Calculated properties

(110) InAlBi2 surface (I-42d), 7.0 Å thick layer by PET-OMAD-S (machine-learned potential) → γ_surf 0.37 J/m²
(100) orthorhombic AgInS2 surface, 7.0 Å thick layer by r2SCAN+D4 → γ_surf 0.51 J/m²